1. ZrNbAs (Pnma): r2SCAN meta-GGA ⟨q_Bader⟩(Zr) 1.30 e, ⟨q_Bader⟩(Nb) 0.35 e, ⟨q_Bader⟩(As) -1.65 e